Computed values

Task: estimate the r2SCAN meta-GGA result for YSc2ZnN (#123).
Answer: stiffness matrix element C11 191 GPa, stiffness matrix element C12 78.1 GPa, stiffness matrix element C13 40.1 GPa, stiffness matrix element C33 220 GPa, stiffness matrix element C44 74.2 GPa and stiffness matrix element C66 78.8 GPa

Task: estimate the r2SCAN+U result for CuCoF7 (Imma).
Answer: stiffness matrix element C44 26.0 GPa, stiffness matrix element C55 22.6 GPa and stiffness matrix element C66 37.4 GPa

Task: estimate the r2SCAN meta-GGA result for NiRuGaAl (#47).
Answer: stiffness matrix element C44 94.8 GPa, stiffness matrix element C55 135 GPa and stiffness matrix element C66 124 GPa

Task: estimate the r2SCAN meta-GGA result for Ta3FeRu2 (#65).
Answer: stiffness matrix element C11 370 GPa, stiffness matrix element C12 190 GPa, stiffness matrix element C13 193 GPa, stiffness matrix element C22 364 GPa, stiffness matrix element C23 186 GPa and stiffness matrix element C33 373 GPa